Crystal, System, Theory, Remark, "O 1s binding energy shift in the initial-state approximation, relative to the O mean in the pristine film [eV]", Initial-state ΔBE(O 1s) vs. the same atom without the defect [eV]
amorphous form of InGaZnO₄, "O atom (bonded to 1 In, 1 Ga and 1 Zn; 2.93 Å from the defect) at interstitial H (charge -1; as a hydroxyl; nearest metals Zn at 2.6 Å, Zn at 2.7 Å, In at 2.7 Å, Ga at 3.1 Å and Ga at 3.3 Å)", r²SCAN, "not checked against measurements; a learned potential made the glass; metals trap two of the electrons, and in HSE06 such forms are almost never as stable as charge +1; includes a lasting rearrangement of the glass; without the cell's charged background, about 0.2 eV higher per unit of positive charge; with the core hole its sign may differ", -0.08, -0.01